Calculations on Mn3NRu (C2, no. 5) with DFT-PBE (remark: not the ground state; doubtful) yield a mean first-shell distance at the Mn site of 1.844 Å.